With GGA-PBE, we obtain for trigonal GeSiC2 (P3m1) an electron effective mass of 0.33 m₀.

With GGA-PBEsol, we obtain for epsilon-FeSi-type nickel monosilicide a cell parameter a of 4.477 Å, a D_calc of 6.425 g cm⁻³ and an average distance from each atom to its closest neighbor of 2.347 Å. When NiSi (orthorhombic, Pnma) is measured, the density is 5.97 g/cm³ (calculated from X-ray lattice constants).